Calculated properties

compound & symmetry & system & method & remark & result \\
\hline
aqueous conversion of [Pb(C4H4O6)(H2O)] (distorted seesaw, singlet, ligand bound by 1 alcohol OH and 2 carboxyl O, protonated at alcohol O and coordinated alcohol O) to [Pb(C4H4O6)(H2O)3] (square pyramidal, singlet, ligand bound by 2 carboxyl O, protonated at alcohol O ×2) & - & balanced by liquid water; ligand, in any protonation state: L-tartrate & r²SCAN-D4/SMD//B3LYP-D4 with no outer waters & not checked against measurements & standard Gibbs energy change at 25 °C 9.7 kJ mol⁻¹ \\
fluorine-passivated wurtzite ZnO(10$\bar{1}$0) with 11.9 fluorine atoms per nm² & - & reaction Zn* + 2 F* + 2 PMe3(g) → Zn vacancy + ZnF2(PMe3)2(g) at a top Zn atom (originally bonded to 4 F and 1 O), periodic surface cell, 1.34 nm² in area & ωB97M-V//r²SCAN+rVV10 & not checked against measurements; the surface is metastable, as it has a lower form & energy of the overall reaction per atom removed 0.84 eV \\
self-trapped hole center in the peroxide configuration (q = +2) in a low-density (4.75 g/cm³) a-InGaZnO$_{4}$ model & - & at most a few Å from an O site at E$_{VBM}$, starting coordination 3 × Zn (r = 2.00, 2.07, 2.18 Å) + 1 × In (r = 2.20 Å) & HISS & a learned potential made the glass; not checked against measurements, and a related check on crystals missed; a single hole may be bound too weakly; one site in one model & effective Hubbard correlation energy U of the defect -0.04 eV \\
TiN(111), with a full layer of O in the places of the next N & - & surface Ti atom (bonded to 3 O and 3 N; 0.9 Å below the surface's top heavy atom; one of 12 alike) & r²SCAN on r²SCAN+rVV10 geometries & an idealized termination & Ti Bader charge (ground state) 2.06 e; final-state Bader charge of Ti, including the core-hole charge 1.68 e \\
Si$_{0.5}$Ge$_{0.5}$(100)-(2×1), initially with one H on each dimer atom, in which 1.6 H per nm² have been swapped for I & - & periodic surface cell, 1.23 nm² in area & HSE06//r²SCAN+rVV10 & one random arrangement of the alloy; r2SCAN+rVV10 missed its lab check on level shifts & change in vacuum level on surface modification, aligned to the potential in the slab interior 0.56 eV \\
L12 TiPt3 & Pm-3m & r2SCAN structure & r2SCAN meta-GGA & - & specific Sharvin conductance, (001) plane 0.195 ×10¹⁵ S/m²; specific Sharvin conductance, (110) plane 0.210 ×10¹⁵ S/m²; specific Sharvin conductance, (111) plane 0.213 ×10¹⁵ S/m² \\
the reaction CHOH* → CH* + OH* on Co/Si-terminated CoSi2(110) & - & - & r²SCAN+rVV10//rev-vdW-DF2 & the same calculation in rev-vdW-DF2 missed its lab check & activation energy from the adsorbed reactant 0.60 eV \\
the reaction C2H5* → C2H4* + H* on Mo/N-terminated β-Mo2N(001) & - & - & rev-vdW-DF2 & this method missed its lab check & activation energy from the adsorbed reactant 0.40 eV \\